First-principles data

Task: estimate the r²SCAN+rVV10 result for a randomly mixed alloy of W0.238Zr0.762S2 in P-3m1.
Answer: heat of formation -1.47 eV atom⁻¹

Q: What does r²SCAN with HSE06 band edges give for lead incorporated on the bismuth sublattice in monoclinic Bi4Ti3O12 (lattice site 2a (0.45 0.25 0.74), growth environment most favourable for its incorporation)?
A: The formation energy (EF = Eg/2) is 0.06 eV.